Calculated properties

- NbMoS2Se2 (space group Imm2): r2SCAN DOS within ~0.4 eV of E$_{F}$ 0.353 states/eV per atom
- hexagonal Sc$_{3}$Ru$_{3}$Ge$_{2}$Si (space group P$\bar{6}$2m), neutral Si-on-Ru antisite (SiRu), 27-atom cell: HSE06 DOS within ~0.4 eV of E$_{F}$ 0.264 states/eV per atom
- orthorhombic Fe$_{4}$Co$_{2}$Pt$_{5}$Ni$_{5}$ (space group Amm2): vdW-DF2 DOS within ~0.4 eV of E$_{F}$ 0.956 states/eV per atom, spin polarization near E$_{F}$ -50.10 %, maximum local spin moment 2.860 Bohr magnetons
- orthorhombic GeSiC$_{3}$ (space group Imm2): LDA (remark: doubtful: the average over energy may be far from the value at the Fermi level itself, and can even change the other way) DOS within ~0.4 eV of E$_{F}$ 0.093 states/eV per atom
- rhombohedral Sn$_{2}$PtSe$_{6}$ (space group R$\bar{3}$), 2D form, 2 layers: vdW-DF3-opt2 conduction-band effective mass 1.21 m0
- Mg4Rh2AuCu (space group R-3m), In substituting for Mg (14-fold site), 1 in 16: r2SCAN (remark: doubtful) energy of substitution -0.03 eV
- tetragonal Hf$_{2}$In$_{4}$Ga (space group P4/mbm): PET-OMAD-S (machine-learned potential) heat of formation -0.24 eV atom⁻¹
- orthorhombic MgSb$_{2}$ (space group Cmce): r2SCAN (remark: doubtful) DOS within ~0.4 eV of E$_{F}$ 0.154 states/eV per atom